NH2/NH-terminated β-Si3N4(0001) (6.0 and 6.0 nm⁻², respectively), one impact of a neutral 25 eV Ar atom, incident along the normal, on a line that passes 1.55 Å from H 0.1 Å above the top and 0.40 Å from H 0.8 Å below the top, slab at 0 K; r2SCAN molecular dynamics (remark: one trajectory, not a mean); maximum recoil energy of any H target atom: 1.32 eV